Simulation summary

crystal; space group; case; method; remark; result
In6La5Sr; Immm; neutral indium self-interstitial, 24-site supercell; HSE06; -; density of electronic states g(E) within roughly 0.4 eV on either side of the Fermi level 0.549 states/eV per atom
MnNiP; P4/nmm; (001) surface, 11.6 Å film; HSE06; doubtful: it includes the strain energy of another functional's geometry; specific surface energy 0.95 J m⁻²
GaInTe3; Cc; (010) slab, 19.2 Å thick film; r2SCAN; -; electron affinity χ 4.26 eV
Nb3Ru; Fm-3m; neutral interstitial hydrogen, 32-site supercell, all Δμ = 0 relative to the elemental phases; AM05; doubtful: it includes the strain energy of another functional's geometry; energy of formation -0.09 eV
Al2SnTe; I-42d; neutral aluminum-on-tellurium antisite defect, 32-site supercell; PBEsol+D3(BJ); doubtful: the moment doesn't fit the electron count, so bands are partly filled on this k-mesh; "total spin moment per cell 0.626 μB; highest spin moment of any atom 0.126 μB"
AsAu2O8P; C2; -; PBEsol; -; "average high-frequency dielectric constant 4.224; polarization-averaged long-wavelength refractive index 2.055"
In5MgNi; P4/mmm; calcium dopant on a magnesium site, 1 out of 4; r2SCAN; -; "unit cell dimension a 4.530 Å; c 7.573 Å; average of the 12 shortest interatomic distances from the doping site 3.259 Å; relative change in volume per atom 0.786 %"
Ge8S3Se5; Pm; -; r2SCAN; -; "calculated largest energy gap near the Fermi level 1.145 eV; calculated HOMO-LUMO energy gap ΔE_HL 1.145 eV"
NO5V2W; Pc; widely separated impurity pair; BLYP+U; -; "density of electronic states g(E) within roughly 0.4 eV on either side of the Fermi level 0.096 states/eV per atom; spin polarization ratio near the Fermi energy 98.86 %; total spin moment per cell 6 μB; highest spin moment of any atom 1.714 μB"
Al3In2P4Sb; R3m; (11-20) slab, 4.1 Å thick film; r2SCAN; -; specific surface energy 0.59 J m⁻²
Au3Hf2; P4/nmm; (100) slab, 8.8 Å thick film; r2SCAN; -; WF 3.99 eV
Pd2NiAu; P4/mmm; -; EAM (force field); -; "shear modulus (VRH average) 41.00 GPa; VRH-averaged elastic modulus E 113.7 GPa; single-crystal elastic constant C11 232.5 GPa; single-crystal elastic constant C12 118.7 GPa; single-crystal elastic constant C13 154.1 GPa; single-crystal elastic constant C33 184.3 GPa"
Au6Cu5; Immm; silver dopant on a gold site (next to 5 Au and 6 Cu), 1 out of 18; r2SCAN+SOC; doubtful: it includes the strain energy of another functional's geometry; substitutional energy 0.29 eV
CdIn2GeO6; R3; neutral In vacancy (site 1 of 2), 40-atom cell; r2SCAN; -; "total spin moment per cell 2.999 μB; highest spin moment of any atom 0.533 μB"
BiPu2Sb; P4/mmm; -; LDA; -; volume per atom 29.3 Å^3/atom
S7SbTa4; P-6m2; middle impurity pair; HSE03+SOC; -; density of electronic states g(E) within roughly 0.4 eV on either side of the Fermi level 0.405 states/eV per atom
BaCa4Te5; C2/m; (110) surface, 8.6 Å film; r2SCAN; -; valence band maximum below the vacuum level 4.86 eV
CsK2CoO2; I4/mmm; Ba substituting for Cs, 1 in 5; mBEEF; doubtful: it includes the strain energy of another functional's geometry; substitutional energy 0.76 eV
NbPbSn; Cc; -; PBEsol; -; "density of electronic states g(E) within roughly 0.4 eV on either side of the Fermi level 0.546 states/eV per atom; shear modulus (VRH average) 48.27 GPa; VRH-averaged elastic modulus E 124.9 GPa; highest zone-center phonon frequency of the computed cell 223.2 cm⁻¹; energy of mixing ΔE_mix (reference states: NbSn2 and NbPb2, both in space group Fddd) 7.994 meV per atom; Poisson's ratio (Voigt–Reuss–Hill average) 0.293"
Al2OY4; I4/mmm; (100) slab, 4.5 Å thick film; r2SCAN; -; specific surface energy 1.11 J m⁻²
AsCu3S4; P-43m; palladium dopant on a copper site, with 8.33% palladium; r2SCAN; -; density of electronic states g(E) within roughly 0.4 eV on either side of the Fermi level 0.367 states/eV per atom
Al7NiTi4; Immm; (001) slab, 18.0 Å thick film; r2SCAN-L; -; WF 4.20 eV
Ca2CoPt3Si4; P-4m2; neutral calcium self-interstitial, 30-site supercell; SOGGA; doubtful; total spin moment per cell 0.568 μB
AgHfZn; P-6m2; (11-20) slab, 6.8 Å thick film; HSE06; -; WF 4.46 eV
MnPd10; C2/m; (001) slab, 11.8 Å thick film; r2SCAN; -; net magnetic moment μ 0.71 μ_B/atom
GaIrSc; P-62m; (10-10) slab, 12.1 Å thick film; HSE06; doubtful: it includes the strain energy of another functional's geometry; specific surface energy 1.72 J m⁻²
MoPd5; Cmmm; neutral Pd vacancy (site 2 of 3), 36-atom cell; r2SCAN-L; -; density of electronic states g(E) within roughly 0.4 eV on either side of the Fermi level 0.945 states/eV per atom
FrLuSe2; R-3m; (11-20) slab, 10.3 Å thick film; r2SCAN; -; specific surface energy 0.48 J m⁻²
In2AsBi; I-42d; (110) surface, 6.9 Å film; PBEsol; -; electron affinity χ 4.42 eV
AlBNP; P3m1; (11-20) slab, 4.7 Å thick film; PBEsol; -; specific surface energy 1.52 J m⁻²
CuGa4Ni2Y; R-3m; (11-20) slab, 6.1 Å thick film; r2SCAN; -; WF 4.37 eV
Pd4Sc2YZn; R-3m; gallium dopant on a zinc site, 1 out of 4; r2SCAN+rVV10; -; substitutional energy -0.31 eV